First-principles data

Task: estimate the r2SCAN meta-GGA result for monoclinic As1 In4 N1 P2 (Cm, No. 8).
Answer: lowest optical phonon at the zone centre (negative if imaginary) 51.10 cm⁻¹

Q: What does DFT (PBEsol) give for triclinic Mg6 O3 S1 Se2 (P1, No. 1) (biaxial ε<sub>∥</sub> = +3%, (100) plane)?
A: The lowest optical phonon at the zone centre (negative if imaginary) is 69.25 cm⁻¹, the mean electronic relative permittivity is 4.575 and the long-wavelength refractive index (mean over directions) is 2.139.